Simulation summary

Q: What does r²SCAN give for Si: silicon with 1 Na added and 3 Si removed, in charge state −1, structure 921bc1?
A: The energy from the start is -2.74 eV.